Simulation summary

Si2CGe (space group P3m1)
functional: PBE
E_f: 0.4 eV per atom

BaSrHf2O6 (space group P4/mmm)
functional: revPBE
remark: doubtful: it includes the strain energy of another functional's geometry
E_f: -3.4 eV per atom

Hg3Zn3Se3TeS2 (space group P31m)
functional: LDA
remark: doubtful: it includes the strain energy of another functional's geometry
E_f: -0.4 eV per atom

LiMgPdSn-type RuFeCoSi
functional: LDA
E_f: -0.3 eV per atom

Ge3Sn3N8 (space group C2)
functional: WC
remark: doubtful: it includes the strain energy of another functional's geometry
E_f: 0.1 eV per atom

In5GaSe6 (space group Cm)
functional: PBE+D3
remark: doubtful: it includes the strain energy of another functional's geometry
E_f: -0.6 eV per atom

VSnS3Se (space group P21/m), sheet, 1 layer
functional: LDA
remark: doubtful: it includes the strain energy of another functional's geometry
E_f: -0.5 eV per atom

CoNiSi4 (space group P4/mmm)
functional: PBE
E_f: -0.4 eV per atom